Computed values

orthorhombic Ba₃P₄(110) on a cubic PbS(100) substrate / r2SCAN+rVV10 / work of separation per unit area 0.626 J m-2 / minimum atom–atom distance between film and substrate 2.80 angstrom / interface dipole potential -1.17 eV
cubic Yb(110) on a monoclinic Pt₅Se₄(001) substrate / r2SCAN+rVV10 / work of separation per unit area 2.89 J m-2 / minimum atom–atom distance between film and substrate 2.76 angstrom / contact potential difference Φ(Yb) − Φ(Pt₅Se₄) -2.51 eV